First-principles data

Formula	Symmetry	System	Functional	Remark	Result
SrTiO3/BaTiO3 superlattice (perovskite structure, (110) orientation)	-	repeat unit of 1 + 1 cation layers, cell fully relaxed in Pm symmetry	r2SCAN+rVV10	not checked against measurements	effective co-ordination number of barium 11.9; maximum barium offset with respect to its site in the ideal structure 0.07 Å; average Ti–ligand bond length 1.956 Å; shortest Ti–X bond (X = any bonded atom) 1.881 Å; effective co-ordination number of titanium 5.6; maximum titanium offset with respect to its site in the ideal structure 0.14 Å
gas-phase reaction AlCl2(OH) → AlCl(OH) + Cl	-	-	ωB97M(2)//PBE0-D3(BJ)	not checked against measurements	reaction enthalpy for bond cleavage at 298 K 485.8 kJ/mol
gas-phase dissociative ionization e⁻ + Al(NMe3) → Al⁺ + NMe3 + 2 e⁻	-	-	CCSD(T)//ωB97X-D3(BJ)	not checked against measurements	reaction threshold energy from thermochemistry at 0 K 6.63 eV
an extra Li atom in amorphous Si4O5N2	-	charge +1, mean over cells	PBEsol on r2SCAN geometries	not checked against measurements; a learned potential made the glass	barrier to diffuse 10 Å from its lowest-energy site 0.67 eV
Si44N62H26 supercell representing amorphous SiN:H with 20 at% H	-	reaction Si-N + NH3 → Si-NH2 + H-N of one molecule with one Si-N bond, TS for attack on Si at one typical site: 1.75 Å bond, Si with 4 N neighbors, leaving N with 3 Si neighbors, angles to the bond 116° and 125°	r2SCAN+rVV10	the glass is a bond-switching model; the attacked bond doesn't fully break	imaginary frequency ωi of the unstable mode in an otherwise rigid glass 1401 1/cm; Si–N distance (attacked atom to leaving atom) 1.89 Å; d(Si–N) between the attacked atom and the N from the molecule 2.00 Å; r(N_mol···H_transferred) 1.44 Å; N(leaving)–H(transferred) distance 1.25 Å
amorphous ternary oxide containing indium and gallium in a mole ratio of 3 to 1	-	In atom (neighbours O at 2.09, 2.10, 2.13, 2.21 and 2.21 Å; nearest metal In at 3.24 Å; 2.32 Å from the defect) at an O vacancy (charge +1; the missing O was bonded to 3 In and 1 Ga; nearest metals Ga at 1.8 Å, In at 2.3 Å, In at 2.4 Å, In at 3.2 Å and In at 3.7 Å)	HSE06 on r2SCAN geometries	not checked against measurements; a learned potential made the glass; it may ionize in a larger cell; this method's Ga and In couplings were 30 to 70% too small in two measured radicals; the isotropic part lacks core polarization; this form is never the stable one in HSE06	¹¹⁵In Fermi contact hyperfine coupling 182 MHz; weakest principal hyperfine coupling to the indium-115 nucleus 170 MHz; intermediate-magnitude principal value of the ¹¹⁵In hyperfine tensor 172 MHz; strongest principal hyperfine coupling to the indium-115 nucleus 203 MHz
surface decomposition of SiClF3* to SiF3* + Cl* on the Si termination of Mo3Si(110)	-	-	RPBE//rev-vdW-DF2	-	apparent activation energy relative to the gas-phase reactant 0.86 eV
gaseous TiF4(AsH3)⁺	-	doublet, in loosely held pieces, cation of: (arsine)tetrafluorotitanium	ωB97X-D3(BJ)	-	minimum interatomic separation between Ti and F 1.725 Å; Ti–As distance 4.314 Å
Ag_i in amorphous Ti42C17N41	-	inserted into the largest voids, then relaxed, average over sites	r2SCAN meta-GGA	a learned potential made the glass	q_Bader(Ag) at the energy minimum 0.22 e; volume assigned to silver at rest by Bader partitioning of the charge density 18.0 Å3; Ag magmom, relaxed site 0.0 μB; shortest interatomic distance from Ag after relaxation 2.24 Å
amorphous SiO2 film surface with an areal OH density of 4.1/nm²	-	reaction O-H* + AlCl3 → O-AlCl2* + HCl, surface cell area 1.45 nm²	rev-vdW-DF2//r2SCAN+rVV10	not checked against measurements; one patch of a glass that a learned potential made; the slab has a lower form	reaction energy before product desorption, relative to the separated reactants -0.99 eV; ΔE_rxn (separated reactants → separated products) -0.70 eV; product desorption energy 0.29 eV
B1 TaC	-	substitutional Zr impurity at the Ta site (ZrTa)	DFT (PBEsol)	not checked against measurements	elastic dipole P, with Pij = P δij (positive for expansion of the host) 6.2 eV
pre-reaction adduct for gas-phase formation of MoO2Br and SiBr(NH2)3 from MoO2Br2 and Si(NH2)3	-	doublet; second reactant: a molecular model of a K centre, which is a threefold Si with an unpaired electron; surface modeled: silicon nitride	ωB97X-D3(BJ)	-	molar entropy at 298 K and 1 bar referenced to the isolated reactants -202.9 J/(mol K); Mo–N bond length (additional bond between the reactants) 2.43 Å; Mayer bond order of the extra molybdenum–nitrogen bond connecting the two reactant fragments 0.32; Hirshfeld charge of the first reactant fragment -0.26 e; total spin population on the atoms of the first reactant 0.07
elementary step MoO2Br2* → MoOBr2* + O* on Si-terminated MoSi2(10-11) (hexagonal phase)	-	-	rev-vdW-DF2	this method missed its lab check	transition-state energy relative to the adsorbed reactant 0.76 eV; apparent activation energy relative to the gas-phase reactant -2.65 eV
reaction Al(C2H5)3* + ScCp2Cl* → Al(C2H5)3Cl* + ScCp2* on Al/Sc-terminated Al3Sc(111)	-	-	r2SCAN+rVV10//rev-vdW-DF2	this method puts whole depositions too far uphill	reaction energy with each species adsorbed separately 0.51 eV
layered hexagonal phase of AlN with an indium cation fraction of 33.3%, constrained to stay flat	-	εxx = εyy = -2% referred to the wurtzite phase's (0001) plane, one SQS realization, Al32In16N48	DFT (PBEsol)	not checked against measurements	energy difference from the wurtzite film, E − E_film(wurtzite) 624.0 meV per formula unit
a-InGaZnO4 model prepared by cooling at 3 K/ps	-	O atom (neighbours Ga at 1.93 Å (which has 4 O), Zn at 1.93 Å (4 O), In at 2.10 Å (5 O), Zn at 2.34 Å (5 O); H at 2.04 Å; 1.78 Å from the defect) at an O vacancy holding one H (charge -1; as H on metal; the missing O was bonded to 1 In, 1 Ga and 2 Zn; nearest metals Ga at 1.2 Å, Ga at 1.7 Å, Ga at 2.8 Å, Zn at 3.0 Å and In at 3.3 Å)	LAK on r2SCAN geometries	such values missed their lab check; a learned potential made the glass; it may ionize in a larger cell; metals trap two of the electrons, and in HSE06 such forms are almost never as stable as charge +1	nuclear quadrupole coupling constant C_Q of ¹⁷O 3.78 MHz; quadrupolar asymmetry 0.65
β-Ga2O3	-	substitutional In impurity at the Ga site (InGa), octahedral Ga position, charge q = 0, isotropic average	HSE06 (partly with r2SCAN force constants) + T-matrix and Boltzmann transport	the same calculation in r2SCAN missed its lab check	threshold defect concentration (10% decrease in lattice thermal conductivity κ_lat, 300 K) 1.4e+20 per cm³
gas-phase ion-pair formation e⁻ + GeHMe2Cl → GeHMe2⁺ + Cl⁻ + e⁻	-	-	PBE0-D3(BJ)//ωB97X-D3(BJ)	not checked against measurements	reaction threshold energy from thermochemistry at 0 K 7.56 eV
3C-SiC	-	Si vacancy (VSi), total magnetic moment 1 μB for q = +1 and 0 μB for q = 0	DD-r2SCAN	the same atoms are lower as another defect; may be a broken-symmetry spin state; the spin is unsure	(1+/0) CTL above the VBM 0.08 eV; donor ionization energy (1+/0) 2.53 eV
wz-GaN with a cation-site Sc concentration of 41.7%	-	σ = 0, Ga28Sc20N48 SQS (one configuration), homogeneous P reversal, wurtzite → h-BN-like → inverted wurtzite	DFT (PBEsol)	the same calculation in r2SCAN+rVV10 missed its lab check; real films switch at far lower fields	intrinsic coercive field for forward switching, from the steepest slope of the energy path 11.8 MV/cm; intrinsic coercive field from the maximum slope of the switching path, backward 11.8 MV/cm
Ge	-	interstitial H (H_i)	HSE06 hybrid DFT	-	dNN(H–Ge) at q = +1 1.66 Å; dNN(H–Ge) at q = -1 1.68 Å
the gas-phase reaction BiMe2(NHtBu) → BiMe2 + NHtBu	-	-	ωB97M-V//PBE0-D3(BJ)	not checked against measurements	reaction enthalpy for bond cleavage at 298 K 208.2 kJ/mol; reaction Gibbs free energy at 298 K and 1 bar 153 kJ/mol; reaction Gibbs free energy at 500 K and 1 bar 114 kJ/mol; reaction Gibbs free energy at 700 K and 1 bar 75 kJ/mol
Al3Nb	I4/mmm	randomly placed Nb vacancies, D022 structure, 3.1 per 100 lattice sites, or 12% of the Nb sites	DFT (PBEsol)	-	RMS atomic displacement from lattice sites 0.06 Å; largest principal strain against the perfect crystal at equal volume (in any cell, uncertain by up to 2 points) 0.3 %
Ru	P63/mmc	cleavage through a sheet of interstitial H in the (0001) plane, 15.79 H per nm² or 1 per primitive cell of the plane, neutral cell, cut between atomic planes 2.13 Å apart	r2SCAN+rVV10 on r2SCAN geometries	not checked against measurements	ideal work of separation to form two relaxed surfaces 4.16 J/m^2